Q: What does r2SCAN+SOC give for the (110) surface of BaLa2Zn3 (P4/mmm) (10.7 Å film) (remark: doubtful: it includes the strain energy of another functional's geometry)?
A: The surface energy is 0.66 J/m².

Task: estimate the hybrid DFT (HSE06) result for Ta substituting for Y (next to 12 Cu, 1 Ga and 3 Y) in Y3Cu8Ga (Cm) (1 in 9).
Answer: density of states within about 0.4 eV of the Fermi level 0.439 states/eV per atom